Calculated properties

At the r2SCAN level, Zn2SnSiAs4 (space group #121) shows a 3d orbital population per Zn atom (occupied states) of 10, a centroid of the occupied Zn 3d PDOS (E_VBM = 0) of -7.01 eV, a 5s orbital population per Sn atom (occupied states) of 1.3, a centroid of the occupied Sn 5s PDOS (E_VBM = 0) of -8.06 eV, a 5p orbital population per Sn atom (occupied states) of 2.2 and a 3p orbital population per Si atom (occupied states) of 2.4. At the r2SCAN level, the gadolinium yttrium oxide Gd5Y11O24 (space group #1) shows a 2p orbital population per O atom (occupied states) of 4.9 and a centroid of the occupied O 2p PDOS (E_VBM = 0) of -1.50 eV. At the r2SCAN level, the rubidium lithium zinc fluoride Rb3Li2ZnF9 (space group #164) shows a 4p orbital population per Rb atom (occupied states) of 6.0, an occupied Rb 4p band centre relative to E_F of -6.62 eV, a 3d orbital population per Zn atom (occupied states) of 9.6, an occupied Zn 3d band centre relative to E_F of -5.59 eV, a 2p orbital population per F atom (occupied states) of 5.7 and an occupied F 2p band centre relative to E_F of -1.43 eV. According to r2SCAN, the Zr-Ta-In compound Zr6TaIn5 (space group #65) has a 4d orbital population per Zr atom (occupied states) of 3.1, an occupied Zr 4d band centre relative to E_F of -1.56 eV, a 5d orbital population per Ta atom (occupied states) of 4.0, an occupied Ta 5d band centre relative to E_F of -1.31 eV, a 5s orbital population per In atom (occupied states) of 1.1 and an occupied In 5s band centre relative to E_F of -6.13 eV. At the r²SCAN+rVV10 level, K5AuO2I2 (space group #55) shows a 3p orbital population per K atom (occupied states) of 6.0, a centroid of the occupied K 3p PDOS (E_VBM = 0) of -13.89 eV, a 5d orbital population per Au atom (occupied states) of 9.4, a centroid of the occupied Au 5d PDOS (E_VBM = 0) of -3.15 eV, a 2p orbital population per O atom (occupied states) of 5.2 and a centroid of the occupied O 2p PDOS (E_VBM = 0) of -1.60 eV. According to r²SCAN+U, CaCrO3 (space group C2/c) has a 3d orbital population per Cr atom (occupied states) of 4.0, a centroid of the occupied Cr 3d PDOS (E_VBM = 0) of -3.62 eV, a 2p orbital population per O atom (occupied states) of 5.0 and a centroid of the occupied O 2p PDOS (E_VBM = 0) of -3.25 eV. At the r2SCAN level, the La-Y-Au compound LaYAu4 (space group #12) shows a 5d orbital population per La atom (occupied states) of 2.3, an occupied La 5d band centre relative to E_F of -2.90 eV, a 4f orbital population per La atom (occupied states) of 0.2, an occupied La 4f band centre relative to E_F of -2.72 eV, a 4d orbital population per Y atom (occupied states) of 2.2 and an occupied Y 4d band centre relative to E_F of -3.12 eV. According to r2SCAN, Ni3Sn-type La3Al (space group P63/mmc) has a 5d orbital population per La atom (occupied states) of 2.3, an occupied La 5d band centre relative to E_F of -1.18 eV, a 4f orbital population per La atom (occupied states) of 0.1, an occupied La 4f band centre relative to E_F of -0.82 eV, a 3p orbital population per Al atom (occupied states) of 2.0 and an occupied Al 3p band centre relative to E_F of -1.34 eV. According to r²SCAN+rVV10, the rubidium cadmium chloride Rb4CdCl6 (space group #167) has a 4p orbital population per Rb atom (occupied states) of 6.0, a centroid of the occupied Rb 4p PDOS (E_VBM = 0) of -8.43 eV, a 4d orbital population per Cd atom (occupied states) of 10, a centroid of the occupied Cd 4d PDOS (E_VBM = 0) of -6.21 eV, a 3p orbital population per Cl atom (occupied states) of 5.8 and a centroid of the occupied Cl 3p PDOS (E_VBM = 0) of -0.83 eV. According to r2SCAN, the yttrium titanium arsenide YTiAs2 (space group #166) has a 4d orbital population per Y atom (occupied states) of 2.1, a 3d orbital population per Ti atom (occupied states) of 2.8, an occupied Ti 3d band centre relative to E_F of -2.50 eV, a 4s orbital population per As atom (occupied states) of 1.6, an occupied As 4s band centre relative to E_F of -11.32 eV and a 4p orbital population per As atom (occupied states) of 3.9. According to r²SCAN+U, the barium plutonium zirconium oxide Ba2PuZrO6 (space group #225) has a 4d orbital population per Zr atom (occupied states) of 1.8, a centroid of the occupied Zr 4d PDOS (E_VBM = 0) of -3.77 eV, a 2p orbital population per O atom (occupied states) of 5.0 and a centroid of the occupied O 2p PDOS (E_VBM = 0) of -2.75 eV. At the r2SCAN level, the lanthanum ruthenium gallium carbide LaRu2Ga2C (space group #123) shows a 4s orbital population per Ga atom (occupied states) of 1.1, an occupied Ga 4s band centre relative to E_F of -7.31 eV, a 4p orbital population per Ga atom (occupied states) of 2.0, an occupied Ga 4p band centre relative to E_F of -3.27 eV, a 2p orbital population per C atom (occupied states) of 3.0 and an occupied C 2p band centre relative to E_F of -5.01 eV.